Simulation summary

Task: estimate the DD-RSH-CAM result for a palladium atom occupying a calcium lattice site in fluorite calcium fluoride (remark: this charge state isn't settled).
Answer: nearest-neighbour Pd–F distance, charge state -3 2.65 Å, Pd off-site displacement, q = -3 1.14 Å, nearest-neighbour Pd–Ca distance, charge state -4 2.85 Å and Pd off-site displacement, q = -4 1.17 Å